compound	symmetry	system	functional	remark	result
a-HfO2 with a surface OH coverage of 6.7 per nm²	-	reaction O-H* + Ru(chd)(CO)3 → O-Ru(CO)3(chd·H)* (Ru(chd)(CO)3 = tricarbonyl(1,3-cyclohexadiene)ruthenium), 1.19 nm² cell	r²SCAN+rVV10	not checked against measurements; includes a surface proton's move; one patch of a glass that a learned potential made	adsorbed-product state energy with respect to the isolated reactants 0.65 eV
methylated a-SiO2 slab modeling SiOCH, bearing 2.8 Si-CH3 groups and 1.4 OH groups per nm²	-	reaction [C2H3O2]* + Ru(PhEt)(Et-chd) → [C2H3O2]Ru(PhEt)* + Et-chd (Ru(PhEt)(Et-chd) = (1-ethyl-1,4-cyclohexadiene)(ethylbenzene)ruthenium) at a full inhibitor layer of acetic acid (bound by AcOH + OH* → C2H3O2* + H2O; 0.7 per nm²), 1.45 nm² cell, gas at 10 Pa	transition-state theory on rev-vdW-DF2//r²SCAN+rVV10	not checked against measurements; crowded by its periodic images; no saddle was found; one patch of a glass that a learned potential made; the products lie above the transition state; the slab may have a lower form; with estimated vibrations	log10(r_net / s⁻¹) per site at 150 °C, competing reactions neglected -34.5; log10(r_net / s⁻¹) per site at 250 °C, competing reactions neglected -27.9; log10(r_net / s⁻¹) per site at 350 °C, competing reactions neglected -23.4
InGaZnO4 quenched into the amorphous state at 270 K ps⁻¹	-	H atom (neighbours Ga at 1.57 Å (which has 3 O); nearest O at 2.73 and 2.77 Å) at an O vacancy holding one H (charge +1; as H on metal; the missing O was bonded to 1 In, 1 Ga and 2 Zn; nearest metals Ga at 1.9 Å, Zn at 2.4 Å, Zn at 2.5 Å, In at 2.8 Å and Ga at 3.3 Å)	LAK on r²SCAN geometries	such values missed their lab check, which had only other elements; a learned potential made the glass	²H quadrupolar coupling constant (C_Q) 0.082 MHz; electric field gradient asymmetry parameter 0.01
WC-type BRu	-	-	rev-vdW-DF2	not checked against measurements	ΔEf -0.32 eV per atom
pair of neutral Sb and Ta atoms in vacuum	-	lowest electronic state found, head-on collision, by centre-of-mass energy	scalar-relativistic CCSD(T)	not checked against measurements; lacks spin-orbit coupling, which matters here	classical turning point at 1 eV 2.009 Å; classical turning point at 3 eV 1.931 Å; classical turning point at 10 eV 1.769 Å; classical turning point at 30 eV 1.542 Å; classical turning point at 100 eV 1.251 Å
adsorbed H2 on Mo(110) with preadsorbed Cl at 5.3 atoms/nm²	-	1.12 nm² cell	rev-vdW-DF2	-	net QTAIM charge on the adsorbate -0.10 e; Δφ on adsorption -0.02 eV; largest harmonic frequency of the adsorbed species 2861 cm^-1
gaseous Zn(iPr-amd)	-	name: (N,N'-diisopropylacetamidinato)zinc	ωB97M-V//ωB97X-D3(BJ)	not checked against measurements	adiabatic ionisation potential (AIP) 6.36 eV
clean copper (111) surface	-	ordered monolayer of the alcohol C12H26O (R-OH → RO* + ½ H2, R = dodecyl)	r²SCAN+rVV10 on rev-vdW-DF2 geometries	not checked against measurements; a small difference, which magnifies errors	incremental reaction energy per added molecule (3.64 → 4.55 nm⁻², negative if exothermic) -1.2 eV; incremental reaction energy per added molecule (4.55 → 5.21 nm⁻², negative if exothermic) -0.7 eV
bare Ru(0001)	-	HfCl4 adsorbed on a full inhibitor layer of 3-hexyne (bound by hexyne → C6H9* + ½ H2; 3.2 per nm²), 1.57 nm² cell	transition-state theory on optB88-vdW//r²SCAN+rVV10	not checked against measurements; with estimated vibrations	Arrhenius desorption activation energy of the intact molecule at 250 °C 0.46 eV; common logarithm of k_des in s⁻¹ for the molecularly adsorbed species leaving intact at 150 °C 11.0; common logarithm of k_des in s⁻¹ for the molecularly adsorbed species leaving intact at 250 °C 12.0; common logarithm of k_des in s⁻¹ for the molecularly adsorbed species leaving intact at 350 °C 12.7
β-Si3N4(0001) surface with 6.0 NH2/nm² and 6.0 NH/nm²	-	recoil ejection of NH2 from the surface, kick along the outward normal to the group NH2 as a whole, which has 1 N-Si bond to the surface and whose N lies 0.86 Å below the highest atom, 1.50 nm² cell at 0 K, one trajectory after a recoil of 5.573 eV	r²SCAN molecular dynamics	-	surface-normal KE of NH2 at 6.61 fs 4.21 eV; surface-normal KE of NH2 at 14.99 fs 2.30 eV; surface-normal KE of NH2 at 26.63 fs 0.96 eV; surface-normal KE of NH2 at 44.63 fs 0.49 eV; surface-normal KE of NH2 at 67.13 fs 0.32 eV; surface-normal KE of NH2 at 95.63 fs 0.22 eV
diamond cubic Si	Fd-3m	interstitial Ni, neutral, 1e20 defects/cm³	r²SCAN + T-matrix and Boltzmann transport	this method missed its lab check; rough, as an atom is too loosely held to be harmonic	κ_lat at 300 K with defect-induced IFC changes alone (defect mass set to zero) 122 W/(m K)
4H-SiC	P63mc	interstitial W, 4H polytype, charge +3, spin 1/2, about Cs symmetry, nucleus: W with 6 C at 1.98 to 2.48 Å and 5 Si at 2.25 to 2.50 Å, part of the defect and with the most spin	HSE06	transition-metal guests' couplings missed their lab check; the orbital term is left out, and may be large; the isotropic part lacks core polarization; in a test radical the isotropic part was over 25% off the all-electron value	axial part b of the tungsten-183 hyperfine interaction (A∥ = a_iso + 2b) -16.7 MHz
h-BN monolayer, free-standing, with a 21.8° tilt grain boundary of 5- and 7-membered rings with like-atom B-B bonds, and one Al atom	-	-	r²SCAN+rVV10	this method missed its lab check	E_bind at the most favourable binding site, free-atom reference, positive when bound 1.21 eV; transition-state energy for penetration relative to the free atom 1.88 eV; energy relative to bulk Al at its deepest site 2.52 eV; formation energy of the pass-through transition state, referenced to bulk Al 5.61 eV; energy of the most strongly bound site measured from the adatom state on the pristine sheet -0.91 eV; energy relative to an adatom on the pristine sheet at the transition state for passing through 2.17 eV
tetragonal (P42/nmc) Hf0.5Zr0.5O2 with La on 6.25% of the cation sites and Ta on 6.25% of the cation sites	-	clamped to the polar phase's (001) plane at -2% biaxial strain, in its own lowest orientation, one quasi-random Hf14Zr14La2Ta2O64 cell	r2SCAN	not checked against measurements; the tetragonal cell is distorted, and is tetragonal only on average	direction-averaged optical permittivity 4.81
gaseous Mo(C2H4)(CO)	-	name: carbonyl(ethylene)molybdenum	PBE0-D3(BJ)//ωB97X-D3(BJ)	a ground state's spin is unsure	singlet energy relative to the quintet (without ZPE) 0.26 eV; E(triplet) − E(quintet) 0.22 eV
gas-phase ion-pair formation e⁻ + Sc(SiMe3)Cl2 → Sc(SiMe3)Cl⁺ (rearranged) + Cl⁻ + e⁻	-	-	PBE0-D3(BJ)//ωB97X-D3(BJ)	not checked against measurements	reaction threshold energy from thermochemistry at 0 K 7.49 eV